manganese phosphide (P6$_{3}$/mmc) by DFT-r2SCAN -> ΔH$_{f}$ -0.50 eV per atom; vs measured: MnP (Pnma): formation enthalpy = -0.585 eV/atom (298 K)
CuNi$_{2}$CrO$_{6}$ (P-1) by r2SCAN+U -> ΔH$_{f}$ -1.32 eV per atom
CoFeTe2 (Pc) by DFT-r2SCAN -> ΔH$_{f}$ -0.08 eV per atom
Ga$_{2}$Ge$_{3}$N$_{4}$ (P-1) by DFT-r2SCAN -> ΔH$_{f}$ -0.26 eV per atom
MgPdBi$_{2}$ (Amm2) by r2SCAN+rVV10 -> ΔH$_{f}$ -0.21 eV per atom
Ag2Be2SnS5 (P21) by r2SCAN+rVV10 -> ΔH$_{f}$ -0.63 eV per atom
Cs$_{2}$AgAu (I4$_{1}$/amd) by DFT-r2SCAN -> ΔH$_{f}$ -0.07 eV per atom
ordered Sr$_{0.5}$Ca$_{0.5}$O (P-3m1), spin-unpolarized by DFT-r2SCAN -> ΔH$_{f}$ -3.07 eV per atom
Cu$_{3}$VS$_{3}$ (Imm2) by r2SCAN+rVV10 -> ΔH$_{f}$ -0.48 eV per atom
Ni5P4 (R3m) by DFT-r2SCAN -> ΔH$_{f}$ -0.40 eV per atom
RuInAs$_{2}$ (P2$_{1}$/c), spin-unpolarized by r2SCAN+rVV10 -> ΔH$_{f}$ -0.33 eV per atom
MnFe5B3 (Fmmm) by DFT-r2SCAN -> ΔH$_{f}$ -0.24 eV per atom